First-principles data

| crystal | symmetry | theory | result |
|---|---|---|---|
| Pb6S2Te3Se | C2 | HSE06 | average distance from Se to its 6 nearest neighbors 3.111 Å; average distance from Te to its 6 nearest neighbors 3.219 Å |
| SrPb2Te2Se | Immm | PBEsol | average distance from Se to its 6 nearest neighbors 3.125 Å |
| Ba8Au2P2TeSeS2 | Pm | HSE06 | average distance from Se to its 6 nearest neighbors 3.245 Å; average distance from Te to its 6 nearest neighbors 3.529 Å |
| NaAcPb2Se2S2 | Imm2 | HSE06 | average distance from Se to its 6 nearest neighbors 3.067 Å |
| Ti5Se3S | Cm | r²SCAN | average distance from Se to its 6 nearest neighbors 2.618 Å; average distance from S to its 6 nearest neighbors 2.502 Å |
| PbCdSn2SeS3 | Cm | PBEsol | average distance from Se to its 6 nearest neighbors 2.927 Å; average distance from S to its 6 nearest neighbors 2.875 Å |